{"formula": "Si(100)-(2×1), with one F on each dimer atom", "case": "etch step (*Si)2(*SiF)SiF + F2(g) → (*Si)2SiF2 + *SiF2 (F2 breaking the Si-Si dimer bond; biaxially strained by -2%), 1.14 nm² cell", "xc": "r2SCAN+rVV10", "remark": "its k-points omit Γ, so the gap may be too wide", "highest occupied level of the slab (before the step, relative to vacuum) [eV]": -6.61, "lowest unoccupied level of the slab (before the step, relative to vacuum) [eV]": -5.20, "highest occupied level of the slab (after the step, with any gaseous product gone, relative to vacuum) [eV]": -6.62, "lowest unoccupied level of the slab (after the step, with any gaseous product gone, relative to vacuum) [eV]": -5.26}
{"formula": "amorphous SiO2 with 4.1 OH per nm²", "case": "full inhibitor layer of imidazole (bound by imidazole → imidazole*), 1.45 nm² cell, 4.8 molecules per nm²", "xc": "r2SCAN+rVV10", "remark": "one patch of a glass that a learned potential made; the slab has a lower form; this layer may not form", "highest occupied level of the slab (relative to vacuum) [eV]": -5.79, "lowest unoccupied level of the slab (relative to vacuum) [eV]": -1.18}
{"formula": "amorphous Si₃N₄, surface groups: 4.3 NH₂/nm² + 4.3 NH/nm²", "case": "inhibitor layer of hexanethiol (bound by HexSH → C6H13S* + H*, opening a bond of the surface), A = 1.16 nm², θ = 0.9 molecules nm⁻²", "xc": "r2SCAN+rVV10", "remark": "one patch of a glass that a learned potential made; sensitive to the site; the slab has a lower form; this layer may not form", "highest occupied level of the slab (relative to vacuum) [eV]": -4.50, "lowest unoccupied level of the slab (relative to vacuum) [eV]": -0.70}